DFT results

Compound; Symmetry; Case; Theory; Remark; Result
(100)-oriented Ni2InBi surface; Pmn2_1, #31; 4.1 Å film; vdW-DF-cx; -; work function 3.93 eV
(10-10)-oriented CoNi2Si6 surface; P-3m1, #164; 6.6 Å film; GGA-PBE; -; surface energy 1.55 J/m2
TaSnS4; P-3m1, #164; neutral tin vacancy, 24-atom cell, from the pure elements; SevenNet-l3i5 (machine-learned potential); doubtful: it includes the strain energy of another functional's geometry; formation energy 4.74 eV
(11-20)-oriented ordered CdSe0.5Te0.5 surface; R3m, #160; 4.5 Å film; vdW-DF; -; electron affinity 3.65 eV
GaAl3SbAs3; Amm2, #38; -; PET-OMat-S (machine-learned potential); -; bulk modulus 58 GPa
HfZrW4; F-43m; Ti substituting for Hf, 1 in 4; GGA-PBE; -; substitution energy 0.67 eV
NbSi3C4; P3m1, #156; neutral silicon vacancy (site 3 of 3), 32-atom cell, from the pure elements; r²SCAN; -; formation energy 6.06 eV
(110)-oriented 3C-silicon carbide surface; -; 4.6 Å film, hydrogen-capped; rSCAN; -; electron affinity 2.39 eV
cobalt; -; (0001) surface slab, about 10 Å thick, with Pd for the outermost Co; GGA-PBEsol; -; "mean distance to the nearest neighbour 2.446 Å; height between the outermost atoms 8.436 Å; distance from a replaced site to the nearest atom of the rest of the film 2.639 Å"
(11-20)-oriented NiFe surface; P-6m2, #187; 7.4 Å film; r²SCAN; -; magnetic moment 1.81 μB/atom
hexagonal rhenium diboride; P6_3/mmc, #194; sulfur replacing boron, 1 in 16; r²SCAN; -; "lattice constant a 2.944 Å; lattice constant c 7.507 Å; mean distance from the doped site to its 3 nearest neighbours 2.027 Å; change in volume per atom 3.124 %"
In2GaPAs2; P3m1, #156; neutral gallium-on-arsenic antisite (next to 3 Ga and 1 In), 24-atom cell, from the pure elements; GGA-PBE; doubtful; formation energy 1.61 eV